DFT results

## amorphous InGaO_x (In/Ga = 1/2), O atom (bonded to 3 In and 1 Ga; 2.70 Å from the defect) at interstitial H (charge -1; as H on metal; nearest metals Ga at 1.7 Å, In at 1.9 Å, In at 2.4 Å, Ga at 2.9 Å and Ga at 3.4 Å)
DFT (r2SCAN) results
remark: such values missed their lab check; a learned potential made the glass; usually not the lowest form at this charge
C_Q(¹⁷O): -2.10 MHz
asymmetry parameter of the nuclear quadrupole interaction: 0.80

## amorphous InGaO_x (In/Ga = 1/1), O atom (bonded to 2 In and 1 Ga; 2.95 Å from the defect) at an O vacancy holding one H (charge +1; as H on metal; the missing O was bonded to 3 Ga; nearest metals Ga at 1.7 Å, Ga at 2.0 Å, Ga at 2.3 Å, Ga at 3.3 Å and In at 3.5 Å)
DFT (r2SCAN) results
remark: such values missed their lab check; a learned potential made the glass
C_Q(¹⁷O): 6.63 MHz
asymmetry parameter of the nuclear quadrupole interaction: 0.17

## amorphous InGaO_x (In/Ga = 2/1), O atom (bonded to 1 In and 2 Ga; 2.71 Å from the defect) at interstitial H (charge -1; as H on metal; nearest metals Ga at 1.5 Å, In at 2.5 Å, Ga at 2.6 Å, Ga at 3.1 Å and In at 3.4 Å)
DFT (r2SCAN) results
remark: such values missed their lab check; a learned potential made the glass; usually not the lowest form at this charge; includes a lasting rearrangement of the glass
C_Q(¹⁷O): 5.94 MHz
asymmetry parameter of the nuclear quadrupole interaction: 0.20

## low-density amorphous InGaZnO4 (4.75 g/cm³), O atom (bonded to 1 In, 1 Ga and 1 Zn; 3.84 Å from the defect) at an O vacancy holding one H (charge -1; as H on metal; the missing O was bonded to 2 In, 1 Ga and 1 Zn; nearest metals In at 1.7 Å, Ga at 2.0 Å, In at 2.4 Å, Zn at 2.7 Å and Zn at 3.4 Å)
DFT (r2SCAN) results
remark: such values missed their lab check; a learned potential made the glass; it may ionize in a larger cell; metals trap two of the electrons, and in HSE06 such forms are almost never as stable as charge +1
C_Q(¹⁷O): 4.77 MHz
asymmetry parameter of the nuclear quadrupole interaction: 0.32